Cl substituting for Te (site 3 of 6) in BiSb3Te6 in P1 (1 in 18) was studied in PBE+D3(BJ) (remark: doubtful), where its energy of substitution equals -0.57 eV.
S_F in fluorite calcium fluoride (substitution level 1/16) was studied in DFT-PBE, where its energy of substitution equals 7.07 eV.
Within PBE+D3(BJ), Sc_Mo in molybdenite (molybdenum(IV) sulfide) in P6_3/mmc (+0.75% biaxial strain in the (0001) plane, 1/8 doping) is found to have an energy of substitution of 0.67 eV.
Si_C in Nb2HfCN2 in P-3m1 (substitution level 1/4) was studied in SevenNet-l3i5 (machine-learned potential), where its energy of substitution equals 2.15 eV.
Fe_Mo in 2H-molybdenum ditelluride (+2% biaxial strain in the (0001) plane, 1/8 doping) was studied in vdW-DF-cx (remark: doubtful: it includes the strain energy of another functional's geometry), where its energy of substitution equals 1.73 eV.
Ge_Si in caesium hexafluorosilicate in Fm-3m (substitution level 1/4) was studied in DFT-PBEsol, where its energy of substitution equals 3.63 eV.
Rb_Ba in PtBaP in P2_13 (substitution level 1/8) was studied in DFT (r2SCAN), where its energy of substitution equals 1.61 eV.
Within DFT (LDA), As_P in filled skutterudite Fe4LaP12 (substitution level 1/24) (remark: doubtful: it includes the strain energy of another functional's geometry) is found to have an energy of substitution of 0.60 eV.
Within revPBE+D3(BJ), Cd_Al in ordered AlAs0.5P0.5 in P-4m2 (substitution level 1/16) (remark: doubtful: it includes the strain energy of another functional's geometry) is found to have an energy of substitution of 1.82 eV.
As_Ge (next to 1 Ge and 3 Si) in ordered Ge0.25Si0.75 in P3m1 (substitution level 1/9) was studied in TPSS (remark: doubtful: it includes the strain energy of another functional's geometry), where its energy of substitution equals 0.50 eV.
Pt_Ni in Cu4NiCo in R-3m (substitution level 1/4) was studied in DFT-PBEsol, where its energy of substitution equals -0.36 eV.
Bi_Si in fluorite-type cobalt disilicide in Fm-3m (substitution level 1/16) was studied in DFT-PBEsol (remark: doubtful: it includes the strain energy of another functional's geometry), where its energy of substitution equals 3.22 eV.